BaMgBiH (#129) by MACE-MPA-0 (machine-learned potential) -> shear modulus (Hill average) 18.29 GPa, Young's modulus (Hill average) 45.02 GPa, elastic constant C11 64.11 GPa, elastic constant C12 18.23 GPa, elastic constant C13 21.07 GPa, elastic constant C33 26.10 GPa
V<sub>2</sub>FeNiSn<sub>2</sub>(110) surface (#122), slab thickness = 8.1 Å by GGA-PBEsol (remark: doubtful) -> surface energy 2.06 J/m²
LaY<sub>3</sub>Hf<sub>3</sub> (#38) by PET-OMAD-S (machine-learned potential) -> volume 26.8 Å³ per atom
MgLaPdSi<sub>2</sub> (#119), Mg<sub>Pd</sub>[0], 25-atom host supercell by HSE03 -> density of states within about 0.4 eV of the Fermi level 0.228 states/eV per atom